Calculated properties

Within rMS-RPBEl, CoIr2W (Ama2, orthorhombic) is found to have an enthalpy of formation of -0.25 eV per atom.